First-principles data

revPBE+D3(BJ) gives an isolated sheet of ZnCl2 (zinc chloride) an ionization potential of 7.7 eV.
DFT (PBE) gives monoclinic ordered Ge0.25Sn0.75O2 in C2/m, #12 a calculated direct gap Eg,dir of 0.612 eV.
rigid-ion Morse (force field) predicts that orthorhombic TiSiO4 (titanium orthosilicate) in Cmmm, #65 ((010) biaxial strain, ε = -1.5%) has a cell volume per atom of 9 Å³/atom.
DFT (r2SCAN) gives half-Heusler PtSnTi ((001) biaxial strain, ε = -3%) an energy relative to the unstrained structure of 24.91 meV/atom and an average in-plane stress (σxx + σyy)/2 (tensile > 0) of -6.561 GPa.
hybrid DFT (HSE06) predicts that Cs3FeF6 in Fm-3m has a net magnetization of 0.5 μ_B/atom.
r²SCAN+D3(BJ) gives monoclinic InTe5Tl in C2, #5 (remark: doubtful: it includes the strain energy of another functional's geometry) an E_rel (reference: I-4 ordering, 100% unlike pairs) of -0.523 meV/atom.
DFT-LDA predicts that MgRhP2 in R3m (remark: doubtful: it includes the strain energy of another functional's geometry) has an E_form of -0.2 eV atom⁻¹.
PET-OMAD-S (machine-learned potential) predicts that orthorhombic ordered Cd1.5Zn1.5CTe in Cmm2, #35 ((001) biaxial strain, ε = +2.4%) has a cell volume per atom of 20 Å³/atom.
DFT (r2SCAN) gives HfSiC2 in P63mc (+1% biaxial strain in the (10-10) plane) an εs of 17.
DFT (PBEsol) predicts that rhombohedral Al2BiO6Ru in R3, #146 (using the BiRuFe2O6 cell parameters) has a calculated bandgap of 0.0 eV.
DFT (PBEsol) gives tetragonal CGe3 in P-4m2, #115 a D_calc of 5.672 g/cm3, a ⟨dNN⟩ of 2.159 angstrom, a unit cell dimension a of 3.590 angstrom, a c of 5.222 angstrom and a mean bond length between the C site and its 4 nearest neighbours of 2.091 angstrom.
rev-vdW-DF2 gives hexagonal MoSeTe in P-6m2, #187 ((0001) biaxial strain, ε = -1.2%) a cell volume per atom of 22 Å³/atom.
GFN1-xTB (tight binding) gives rhombohedral N8Si5Ti in R-3m, #166 an elastic modulus C13 of 136.7 GPa, an elastic modulus C33 of 461.1 GPa, an elastic modulus C44 of 150.7 GPa, a Poisson's ratio (Voigt–Reuss–Hill average) of 0.223, a longitudinal sound velocity vl (polycrystalline) of 10.67 km/s and an aggregate shear-wave velocity VS of 6.368 km/s.
SCAN predicts that trigonal As3CMo2Nb2 in P3m1, #156 (remark: doubtful: it includes the strain energy of another functional's geometry) has an E_form of -0.3 eV atom⁻¹.
DFT (PBEsol) gives cubic PdSi (palladium monosilicide) in F-43m, #216 an electronic density of states at the Fermi level N(EF) of 0.437 states/eV per atom, a Fermi-surface average of vF of 9.903 10⁵ m/s and an energy relative to the Pnma phase of 602.7 meV/atom.
DFT (PBEsol) gives tetragonal ordered Mg0.5Zn0.5O in P4/mmm, #123 an εs of 16.
PBE+SOC gives orthorhombic ordered NbAs0.5P0.5 in Imm2, #44 ((100)-plane biaxial strain: +2%, cell clamped out of plane) (remark: doubtful: the k-mesh, or the interpolation on it, may be too coarse) a Fermi-surface average of vF of 3.139 10⁵ m/s.
TPSS gives WTaSe3Te in P3m1 (-1.6% uniaxial strain along [11-20]) a calculated bandgap of 0.0 eV.
DFT (PBEsol) gives monoclinic GePdPt3Si3 in Pm, #6 ((100) biaxial strain, ε = +1.5%) a DOS near EF (about ±0.2 eV) of 0.259 states/eV per atom, an energy relative to the unstrained structure of 4.917 meV/atom and an average in-plane stress (σxx + σyy)/2 (tensile > 0) of 3.756 GPa.
DFT (PBEsol) gives CNb2S MAX phase a DOS near EF (about ±0.2 eV) of 0.416 states/eV per atom.
SevenNet-l3i5 (machine-learned potential) predicts that rhombohedral AlBi2FeO6 in R-3, #148 ((0001) biaxial strain, ε = +2%) has a cell volume per atom of 12 Å³/atom.
SevenNet-l3i5 (machine-learned potential) gives tetragonal Co2Pd3Si10 in I4/mmm, #139 (remark: doubtful: it relaxed to a cell whose proportions differ from the given one's by over 8%) a Voigt–Reuss–Hill shear modulus of 20.75 GPa, an E_Hill of 59.18 GPa, an elastic modulus C11 of 164.7 GPa, an elastic modulus C12 of 96.72 GPa, an elastic modulus C13 of 130.5 GPa and an elastic modulus C33 of 174.8 GPa.
MACE-MPA-0 (machine-learned potential) gives monoclinic Co2Ir in C2/c, #15 (remark: without LO-TO splitting) a highest phonon wavenumber at q = 0 (without LO–TO splitting) of 238 cm-1.
DFT (PBE) predicts that monoclinic Al2Ba3HfO8 in Cm, #8 (remark: doubtful: it includes the strain energy of another functional's geometry) has an E_form of -2.8 eV atom⁻¹.